DFT (r2SCAN) predicts that Tb5S7 (C2/m, No. 12) has a Tb 5d orbital occupancy per atom of 1.9, a S 3p orbital occupancy per atom of 4.7 and a centre of gravity of the occupied S 3p states with respect to the Fermi energy of -4.36 eV.
DFT (r2SCAN) gives BaIrCuGa2 (P4/mmm, No. 123) a Ba 5p orbital occupancy per atom of 5.9, a centre of gravity of the occupied Ba 5p states with respect to the Fermi energy of -14.19 eV, an Ir 5d orbital occupancy per atom of 8.1, a centre of gravity of the occupied Ir 5d states with respect to the Fermi energy of -3.38 eV, a Cu 3d orbital occupancy per atom of 9.8 and a centre of gravity of the occupied Cu 3d states with respect to the Fermi energy of -2.19 eV.
DFT (r2SCAN) gives Sr2CaPtO6 (P21/c, No. 14) a Pt 5d orbital occupancy per atom of 7.0, a centre of gravity of the occupied Pt 5d states with respect to the Fermi energy of -5.28 eV, an O 2p orbital occupancy per atom of 5.1 and a centre of gravity of the occupied O 2p states with respect to the Fermi energy of -2.36 eV.
DFT (r2SCAN) predicts that Eu2RhCuIn4 (Amm2, No. 38) has a Cu 3d orbital occupancy per atom of 9.7, a centre of gravity of the occupied Cu 3d states with respect to the Fermi energy of -3.26 eV, an In 5s orbital occupancy per atom of 1.1, a centre of gravity of the occupied In 5s states with respect to the Fermi energy of -5.84 eV, an In 5p orbital occupancy per atom of 2.0 and a centre of gravity of the occupied In 5p states with respect to the Fermi energy of -2.68 eV.
DFT (r2SCAN) predicts that Sr2BiIrO6 (R-3, No. 148) has an O 2p orbital occupancy per atom of 5.1 and a normalized first moment of the occupied O 2p projected density of states about the VBM of -3.60 eV.
DFT (r2SCAN) gives TiCu2Zn2 (Immm) a Ti 3d orbital occupancy per atom of 3.2, a centre of gravity of the occupied Ti 3d states with respect to the Fermi energy of -1.52 eV, a Cu 3d orbital occupancy per atom of 9.8, a centre of gravity of the occupied Cu 3d states with respect to the Fermi energy of -3.09 eV, a Zn 3d orbital occupancy per atom of 9.9 and a centre of gravity of the occupied Zn 3d states with respect to the Fermi energy of -7.49 eV.
DFT (r2SCAN) predicts that Na14Zn2S9 (P-3, No. 147) has a Zn 3d orbital occupancy per atom of 10, a normalized first moment of the occupied Zn 3d projected density of states about the VBM of -5.28 eV, a S 3p orbital occupancy per atom of 5.4 and a normalized first moment of the occupied S 3p projected density of states about the VBM of -0.87 eV.
r2SCAN+U+rVV10 predicts that CuNpCl6 (C2/m) has a Cu 3d orbital occupancy per atom of 9.4, a normalized first moment of the occupied Cu 3d projected density of states about the VBM of -3.79 eV, a Np 6d orbital occupancy per atom of 2.1, a Np 5f orbital occupancy per atom of 3.9, a normalized first moment of the occupied Np 5f projected density of states about the VBM of -0.67 eV and a Cl 3p orbital occupancy per atom of 5.3.
DFT (r2SCAN) predicts that ordered Sc3GeTe0.5S1.5 (C2/m, No. 12) has a Sc 3d orbital occupancy per atom of 1.9, a centre of gravity of the occupied Sc 3d states with respect to the Fermi energy of -2.90 eV, a Ge 4s orbital occupancy per atom of 1.4, a centre of gravity of the occupied Ge 4s states with respect to the Fermi energy of -8.58 eV, a Ge 4p orbital occupancy per atom of 3.4 and a centre of gravity of the occupied Ge 4p states with respect to the Fermi energy of -2.06 eV.
r2SCAN+U predicts that La2CoFeO6 (Fm-3m) has a La 5d orbital occupancy per atom of 1.1, a normalized first moment of the occupied La 5d projected density of states about the VBM of -2.92 eV, a La 4f orbital occupancy per atom of 0.2, a normalized first moment of the occupied La 4f projected density of states about the VBM of -1.91 eV, a Co 3d orbital occupancy per atom of 7.1 and a normalized first moment of the occupied Co 3d projected density of states about the VBM of -1.90 eV.
r2SCAN+rVV10 gives C10H6Cl4CuI2N2 (C2/m, No. 12) a Cu 3d orbital occupancy per atom of 9.3, a normalized first moment of the occupied Cu 3d projected density of states about the VBM of -2.04 eV, a C 2p orbital occupancy per atom of 2.7, a normalized first moment of the occupied C 2p projected density of states about the VBM of -5.34 eV, a N 2p orbital occupancy per atom of 3.4 and a normalized first moment of the occupied N 2p projected density of states about the VBM of -5.05 eV.
r2SCAN+U predicts that KVOF3 (Pnma, No. 62) has a K 3p orbital occupancy per atom of 6.0, a normalized first moment of the occupied K 3p projected density of states about the VBM of -11.95 eV, a V 3d orbital occupancy per atom of 2.9, a normalized first moment of the occupied V 3d projected density of states about the VBM of -3.23 eV, an O 2p orbital occupancy per atom of 4.6 and a normalized first moment of the occupied O 2p projected density of states about the VBM of -3.05 eV.
DFT (r2SCAN) predicts that SrCr2B6 (Immm, No. 71) has a Cr 3d orbital occupancy per atom of 5.0, a centre of gravity of the occupied Cr 3d states with respect to the Fermi energy of -2.73 eV, a B 2p orbital occupancy per atom of 2.6 and a centre of gravity of the occupied B 2p states with respect to the Fermi energy of -4.55 eV.
DFT (r2SCAN) gives LaSc5In4 (P4/mmm, No. 123) an In 5s orbital occupancy per atom of 1.2, a centre of gravity of the occupied In 5s states with respect to the Fermi energy of -5.95 eV, an In 5p orbital occupancy per atom of 2.5 and a centre of gravity of the occupied In 5p states with respect to the Fermi energy of -2.53 eV.
DFT (r2SCAN) predicts that PdAgAu2Sn6 (P21/c, No. 14) has a Sn 5s orbital occupancy per atom of 1.6, a centre of gravity of the occupied Sn 5s states with respect to the Fermi energy of -7.01 eV, a Sn 5p orbital occupancy per atom of 2.5 and a centre of gravity of the occupied Sn 5p states with respect to the Fermi energy of -3.27 eV.
DFT (r2SCAN) predicts that Gd3Zn11 (Immm, No. 71) has a Gd 5d orbital occupancy per atom of 3.0, a centre of gravity of the occupied Gd 5d states with respect to the Fermi energy of -2.21 eV, a Gd 4f orbital occupancy per atom of 7.0, a centre of gravity of the occupied Gd 4f states with respect to the Fermi energy of -5.42 eV, a Zn 3d orbital occupancy per atom of 10 and a centre of gravity of the occupied Zn 3d states with respect to the Fermi energy of -7.51 eV.